DFT results

## Pr5Sn4 (Pnma)
DFT (r2SCAN) results
Pr 5d electron count per atom (filled states): 2.1
occupied Pr 5d band center relative to the Fermi level: -1.64 eV
Sn 5s electron count per atom (filled states): 1.4
occupied Sn 5s band center relative to the Fermi level: -6.97 eV
Sn 5p electron count per atom (filled states): 3.0
occupied Sn 5p band center relative to the Fermi level: -1.64 eV

## TaIr2Zn (Pmmm)
DFT (r2SCAN) results
Ta 5d electron count per atom (filled states): 3.9
occupied Ta 5d band center relative to the Fermi level: -3.75 eV
Ir 5d electron count per atom (filled states): 8.1
occupied Ir 5d band center relative to the Fermi level: -3.38 eV
Zn 3d electron count per atom (filled states): 9.9
occupied Zn 3d band center relative to the Fermi level: -7.61 eV